When RuH(PF₃)_ads → Ru(PF₃)_ads + H_ads on aluminum-terminated RuAl(100) is calculated with optB88-vdW//rev-vdW-DF2 (remark: the same calculation in rev-vdW-DF2 missed its lab check), the E_TS − E_IS, with the adsorbed reactant as initial state is 0.77 eV.
When the reaction Al(CH3)3I* → Al(CH3)3* + I* on Al/Sc-terminated Al3Sc(111) is calculated with optB88-vdW//rev-vdW-DF2 (remark: the same calculation in rev-vdW-DF2 missed its lab check; an adsorbate has partly split), the E_TS − E_IS, with the adsorbed reactant as initial state is 0.10 eV.
We ran optB88-vdW//rev-vdW-DF2 on the reaction Me-amd* → CH3NC(CH3)NCH2* + H* on Al-terminated θ-CuAl2(001) (Me-amd: N,N'-dimethylacetamidinate) (remark: the same calculation in rev-vdW-DF2 missed its lab check) and found that its E_TS − E_IS, with the adsorbed reactant as initial state is 1.05 eV.
We ran RPBE//rev-vdW-DF2 on AlH(acac)(ads) → AlH(ads) + acac(ads) on Co(0001) (acac: acetylacetonate) and found that its E_TS − E_IS, with the adsorbed reactant as initial state is 2.62 eV.
When cyclo[CH(SiCl)CHCHCHCH]* -> (Cp)* + SiCl* on Co/Si-terminated CoSi₂(110) is calculated with r2SCAN+rVV10//rev-vdW-DF2 (remark: the same calculation in rev-vdW-DF2 missed its lab check), the E_TS − E_IS, with the adsorbed reactant as initial state is 0.82 eV.
We ran RPBE//rev-vdW-DF2 on surface decomposition of CH₃NH₂* to CH₃NH* + H* on the Si termination of tetragonal-phase MoSi₂(112) and found that its E_TS − E_IS, with the adsorbed reactant as initial state is 1.00 eV and its apparent activation barrier, referenced to the gas-phase reactant is 0.27 eV.
We ran r2SCAN+rVV10//rev-vdW-DF2 on the reaction Ti(cyclo[CCHCHCHCHCH])* → Ti* + cyclo[CCHCHCHCHCH]* on Si-terminated C54-TiSi2(111) (remark: the same calculation in rev-vdW-DF2 missed its lab check; only an estimate, as no saddle converged) and found that its E_TS − E_IS, with the adsorbed reactant as initial state is 1.02 eV.
When the reaction Ti(CH3CH(CH3)O)2(NH2)* → Ti(CH3CH(CH3)O)2* + NH2* on N/Ti-terminated TiN(100) is calculated with RPBE//rev-vdW-DF2, the E_TS − E_IS, with the adsorbed reactant as initial state is 1.28 eV.
When the surface reaction SiCl₂OC(CH₃)(CHC(CH₃)(O))(ads) → acac(ads) + SiCl₂(ads) on CsCl-type RuSi(110) with Ru/Si termination (acac: acetylacetonate) is calculated with r2SCAN+rVV10//rev-vdW-DF2 (remark: the same calculation in rev-vdW-DF2 missed its lab check), the E_TS − E_IS, with the adsorbed reactant as initial state is 1.23 eV.
We ran RPBE//rev-vdW-DF2 on the reaction CHCHNH* → CHCHN* + H* on Al/Ni-terminated NiAl(110) and found that its E_TS − E_IS, with the adsorbed reactant as initial state is 1.60 eV.
When the reaction Ru(Cp)* → Ru(cyclo[CCHCHCHCH])* + H* on Ru(0001) is calculated with rev-vdW-DF2 (remark: this method missed its lab check), the E_TS − E_IS, with the adsorbed reactant as initial state is 0.96 eV.
When SiH₃OC(CH₃)(CHC(CH₃)(O))* → acac* + SiH₃* on Ni/Si-terminated NiSi(111) (acac: acetylacetonate) is calculated with r2SCAN+rVV10//rev-vdW-DF2 (remark: the same calculation in rev-vdW-DF2 missed its lab check; a lower, chelated state may have been missed), the E_TS − E_IS, with the adsorbed reactant as initial state is 0.25 eV.
When the surface reaction CHCCC_ads → CHC_ads + C2_ads over Mo(110) is calculated with r2SCAN+rVV10//rev-vdW-DF2 (remark: the same calculation in rev-vdW-DF2 missed its lab check), the E_TS − E_IS, with the adsorbed reactant as initial state is 0.61 eV.
When the elementary step RhCl(CO)* → RhCl* + CO* on Rh(111) at an N precoverage of 6.0 nm⁻² (supercell area of 1.01 nm²) is calculated with RPBE//rev-vdW-DF2 (remark: the layer has a lower arrangement that the search missed; the barrier may be too high, as the path starts above the reactants' lowest state; the layer rearranges into a higher form than its reference, and a lower one may exist), the E_TS − E_IS, with the adsorbed reactant as initial state is 1.04 eV, the reverse barrier height, E_b,rev, from products at infinite separation on the surface is 0.90 eV and the ΔE_TS relative to the clean surface (gas-phase reference for both) is 1.10 eV.
When the reaction WH2Cp2* → WHCp2* + H* on W(110) is calculated with RPBE//rev-vdW-DF2 (remark: the barrier may be far too high, as the path may not begin at the reactant's lowest pose; it probably has a faster way to split), the E_TS − E_IS, with the adsorbed reactant as initial state is 0.49 eV and the apparent activation barrier, referenced to the gas-phase reactant is -2.33 eV.
We ran rev-vdW-DF2 on the reaction Al(iPr-amd)(C2H5)2* → Al(iPr-amd)(C2H5)* + C2H5* on Al/Co-terminated CoAl(110) (iPr-amd: N,N'-diisopropylacetamidinate) (remark: this method missed its lab check; the saddle has no imaginary mode on a rigid slab) and found that its E_TS − E_IS, with the adsorbed reactant as initial state is 0.21 eV and its apparent activation barrier, referenced to the gas-phase reactant is -1.20 eV.
We ran optB88-vdW//rev-vdW-DF2 on the dissociation of adsorbed NO into N and O adatoms on Si-terminated IrSi(011) (lattice constants b < a < c) (remark: the same calculation in rev-vdW-DF2 missed its lab check) and found that its E_TS − E_IS, with the adsorbed reactant as initial state is 0.44 eV.
We ran optB88-vdW//rev-vdW-DF2 on removal of the CH₃N(CH₃)CH₂C(CH₃)O ligand from adsorbed Ni(CH₃N(CH₃)CH₂C(CH₃)O) on Ni(111) to form Ni* + CH₃N(CH₃)CH₂C(CH₃)O* (remark: the same calculation in rev-vdW-DF2 missed its lab check; close to its periodic image, so may depend on the cell's size) and found that its E_TS − E_IS, with the adsorbed reactant as initial state is 0.71 eV.
We ran optB88-vdW//rev-vdW-DF2 on CH₂NH₂* dissociation into CH₂* and NH₂* on the Al/Ir-terminated IrAl(110) surface (remark: the same calculation in rev-vdW-DF2 missed its lab check) and found that its E_TS − E_IS, with the adsorbed reactant as initial state is 1.16 eV.
When the reaction Al(CH3CH(CH2)CH3)2(N(CH3)2)* → Al(CH3CH(CH2)CH3)2* + N(CH3)2* on Al-terminated Al3Ti(110) is calculated with rev-vdW-DF2 (remark: this method missed its lab check), the E_TS − E_IS, with the adsorbed reactant as initial state is 0.83 eV and the apparent activation barrier, referenced to the gas-phase reactant is -1.04 eV.
When the reaction MoNBr* → MoBr* + N* on Mo/N-terminated β-Mo2N(001) is calculated with r2SCAN+rVV10//rev-vdW-DF2 (remark: the same calculation in rev-vdW-DF2 missed its lab check; the surface itself rearranges), the E_TS − E_IS, with the adsorbed reactant as initial state is 0.84 eV.
When the surface reaction O₂(ad) → 2 O(ad) on Ir(111) with coadsorbed PF₃ (2.9 nm⁻²) (supercell area of 1.03 nm²) is calculated with r2SCAN+rVV10//rev-vdW-DF2 (remark: the same calculation in rev-vdW-DF2 missed its lab check on clean surfaces' barriers), the E_TS − E_IS, with the adsorbed reactant as initial state is 0.23 eV, the reverse barrier height, E_b,rev, from products at infinite separation on the surface is 2.67 eV and the ΔE_TS relative to the clean surface (gas-phase reference for both) is 0.04 eV.
We ran r2SCAN+rVV10//rev-vdW-DF2 on the bond scission of adsorbed SiH₃OH that gives SiH₃* and OH* on Si-terminated WSi₂(112) with the tetragonal crystal structure (remark: the same calculation in rev-vdW-DF2 missed its lab check) and found that its E_TS − E_IS, with the adsorbed reactant as initial state is 0.49 eV and its apparent activation barrier, referenced to the gas-phase reactant is -0.23 eV.
We ran RPBE//rev-vdW-DF2 on bond cleavage in CHNH₂* to yield NH₂* and CH* on the Si-terminated HfSi(210) slab (bulk cell with b < c < a) and found that its E_TS − E_IS, with the adsorbed reactant as initial state is 0.85 eV.
We ran r2SCAN+rVV10//rev-vdW-DF2 on the reaction AlH(N(CH3)3)* → AlH* + N(CH3)3* on Al-terminated Al3Ta(110) (remark: the same calculation in rev-vdW-DF2 missed its lab check) and found that its E_TS − E_IS, with the adsorbed reactant as initial state is 0.84 eV.
We ran r2SCAN+rVV10//rev-vdW-DF2 on the reaction SiH3N(CH3)2* → N(CH3)2* + SiH3* on Si-terminated NiSi2(111) (remark: the same calculation in rev-vdW-DF2 missed its lab check; only an estimate, as no saddle converged) and found that its E_TS − E_IS, with the adsorbed reactant as initial state is 0.43 eV and its apparent activation barrier, referenced to the gas-phase reactant is -0.63 eV.
We ran r2SCAN+rVV10//rev-vdW-DF2 on the reaction CNH* → CN* + H* on Si-terminated ZrSi2(021) (axes c < a < b) (remark: the same calculation in rev-vdW-DF2 missed its lab check) and found that its E_TS − E_IS, with the adsorbed reactant as initial state is 0.74 eV.
When MoO₂Cl₂_ads → MoO₂Cl_ads + Cl_ads on silicon-terminated Mo₅Si₃(110) is calculated with RPBE//rev-vdW-DF2 (remark: the barrier may be too low, as DFT didn't follow the whole path; it probably has a faster way to split), the E_TS − E_IS, with the adsorbed reactant as initial state is 0.21 eV and the apparent activation barrier, referenced to the gas-phase reactant is -0.48 eV.
When the reaction OH* → H* + O* on Si-terminated MnP-type RhSi(011) (axes b < a < c) is calculated with RPBE//rev-vdW-DF2, the E_TS − E_IS, with the adsorbed reactant as initial state is 1.59 eV.
When the elementary step Ta(NH)F₄(ad) → TaF₄(ad) + NH(ad) on ε-TaN(101̄1) terminated by N atoms is calculated with optB88-vdW//rev-vdW-DF2 (remark: the same calculation in rev-vdW-DF2 missed its lab check), the E_TS − E_IS, with the adsorbed reactant as initial state is 0.51 eV.
When the dissociation of adsorbed BN into B and N adatoms on Si-terminated PtSi(011) (lattice constants b < a < c) is calculated with RPBE//rev-vdW-DF2 (remark: the surface itself rearranges; the barrier may be far too high, as the path may not begin at the reactant's lowest pose), the E_TS − E_IS, with the adsorbed reactant as initial state is 2.72 eV.